| Formula | Functional | Remark | Result |
|---|---|---|---|
| NbB (010) deposited on Sb$_2$Se$_3$ (100) | r2SCAN+rVV10 | this method failed a lab check: work of separation | W$_{sep}$ 2.97 J/m² |
| Bi (0001) deposited on Tl (0001) | r2SCAN+rVV10 | - | W$_{sep}$ 0.64 J/m²; shortest interatomic distance across the interface 3.17 angstrom; contact potential difference 0.60 eV |
| BiO$_2$ (100) deposited on MoSe$_2$ (0001) | r2SCAN+rVV10 | - | W$_{sep}$ 0.26 J/m²; shortest interatomic distance across the interface 3.42 angstrom; interface dipole Δ -0.02 eV |
| Nb (110) deposited on BaTiSi$_3$O$_9$ (0001) | r2SCAN+rVV10 | this method failed a lab check: work of separation | W$_{sep}$ 2.25 J/m² |